DFT results

1. Sn3Se2Te (P-3m1), +1.5% biaxial strain in the (0001) plane: DFT (PBEsol) energy relative to the unstrained cell 2.534 meV/atom, mean in-plane stress, positive in tension 1.049 GPa
2. NiCoFe₃ (Fmm2, No. 42), -2.4% (100) biaxial strain: MEAM (force field) volume 11 Å³ per atom
3. SnSb₂Te₄, 2D form: DFT-LDA ionization energy 5.0 eV
4. Li₃KH₈N₄ (I4̄, No. 82): PET-MAD-S 1.6 (machine-learned potential) formation energy -0.5 eV per atom
5. Mn₃S₄ (Fd3̄m, No. 227): DFT (PBE) (remark: not the ground state) magnetic moment 1.7 μB per atom
6. SiCO₄ (P4/nbm, No. 125): DFT (PBE) calculated smallest direct gap 1.162 eV
7. ordered Ge₀.₅Si₂.₅N₄ (Pm, No. 6), uniaxial strain ∥ [100]: +0.8%: DFT (PBE) calculated band gap 3.9 eV
8. cubic perovskite yttrium orthoaluminate: DFT (PBEsol) calculated band gap 2.8 eV
9. WMoIrPt (Pmm2), -2% uniaxial strain along [001]: SCAN density of states within about 0.2 eV of the Fermi level 0.427 states/eV per atom, mean Fermi velocity 6.077 10⁵ m/s, uniaxial stress, positive in tension -12.10 GPa
10. ordered Hf₀.₇₅Ti₀.₂₅Se₂, 2D form, uniaxial ΔL/L_0 = -0.5% along the in-plane direction orthogonal to a shortest lattice vector: rev-vdW-DF2 energy relative to the unstrained cell 0.267 meV/atom, uniaxial stress, positive in tension -0.399 N/m
11. Ca4Bi2O (I4/mmm): DFT-LDA shear modulus (Hill average) 35.72 GPa, Young's modulus (Hill average) 87.42 GPa, elastic constant C11 111.0 GPa, elastic constant C12 25.67 GPa, elastic constant C13 26.67 GPa
12. SnCuBaO₄ (I4mm, No. 107): SevenNet-l3i5 (machine-learned potential) formation energy -1.4 eV per atom
13. AlCo₂O₄ spinel: PET-OMat-S (machine-learned potential) volume 10 Å³ per atom
14. sudburyite (palladium antimonide) (P6₃/mmc, No. 194), +4.5% (101̄0) biaxial strain: DFT (PBE) (remark: without LO-TO splitting) highest zone-center phonon 150 cm⁻¹
15. RuTiSr₂S₆ (I4/m, No. 87): DFT (PBE) volume 20 Å³ per atom
16. HfZr3O8 (I-42m), at 6 GPa: r2SCAN meta-GGA electron effective mass 0.84 electron masses
17. VScCa₂O₆ (I4/m, No. 87), -2% (001) biaxial strain: DFT (PBE) (remark: doubtful) hole mass (harmonic mean over directions) 0.709 m_e
18. zirconium ditelluride (P3̄m1, No. 164), +3% equibiaxial strain in (0001), other strain components zero: DFT-LDA (remark: without LO-TO splitting) highest zone-center phonon 209 cm⁻¹
19. Ni₃PtCo₃Fe (Pmm2, No. 25), uniaxial strain ∥ [010]: +2.4%: DFT (PBEsol) density of states within about 0.2 eV of the Fermi level 1.048 states/eV per atom, spin polarisation near the Fermi level -67.96 %, largest spin moment on one atom 2.522 μB, energy relative to the unstrained cell 6.664 meV/atom, uniaxial stress, positive in tension 7.954 GPa
20. CaCN2 (R-3m), -1.2% uniaxial strain along [11-20]: DFT (PBE) electron effective mass 0.62 electron masses
21. ordered Cd₀.₅Hg₀.₅S (P4̄m2, No. 115): PET-OMat-S (machine-learned potential) volume 27 Å³ per atom
22. SnInAg₂ (Cmmm, No. 65): DFT (PBE) formation energy 0.0 eV per atom
23. Sn₈Cu₅Au₃ (Pm, No. 6): MACE-MPA-0 (machine-learned potential) volume 21 Å³ per atom
24. Ni₂CoMg₆ (P2, No. 3): DFT-LDA magnetic moment 0.0 μB per atom
25. diamond (carbon): DFT (PBE) calculated band gap 4.2 eV; vs lab value: band gap 5.4 eV (diamond, 298 K)
26. ordered GeS₀.₂₅Se₀.₇₅ (P4/mmm, No. 123): DFT-LDA lowest optical phonon at the zone centre (negative if imaginary) -96.77 cm⁻¹
27. CuTa (C2/m, No. 12), +2% (010) biaxial strain: DFT (PBE) volume 16 Å³ per atom
28. C15 W₂Hf (Fd3̄m, No. 227), uniaxial strain ∥ [111]: +3%: LDA+SOC density of states within about 0.2 eV of the Fermi level 0.495 states/eV per atom
29. ReTi (Cmmm, No. 65): PBEsol+SOC density of states within about 0.2 eV of the Fermi level 0.944 states/eV per atom, mean Fermi velocity 4.554 10⁵ m/s
30. Ni₃Fe₂CaAs₃ (Cmcm, No. 63): DFT (PBE) magnetic moment 0.0 μB per atom
31. TiZrMn₂O₆ (R3, No. 146): DFT-LDA largest spin moment on one atom 4.361 μB
32. MoTiSe₃Te (P3m1, No. 156): rSCAN calculated band gap 0.0 eV